Task: estimate the HSE06 result for a nitrogen–tellurium defect pair (N_{Si}–Te_{Si}) in Si-I (remark: shallow levels aren't counted).
Answer: equilibrium charge state over the whole gap 1 e